Computed values

## amorphous Ta3N5, reaction Ta-N + H2 → Ta-H + H-N of one molecule with one Ta-N bond, at one 2.15 Å bond picked as typical, with the attacked Ta bonded to 6 N, and the leaving N to 4 Ta at angles of 77°, 103° and 163° to the bond, with the molecule beside it, before it reacts
r2SCAN+rVV10 results
remark: a learned potential made the glass; other bonds change too
Bader charge on Ta at the site of attack: 2.55 e
QTAIM charge of the leaving N atom: -1.57 e
Bader charge q of the attacking H from the incoming molecule: -0.01 e
q_Bader(transferred H): -0.02 e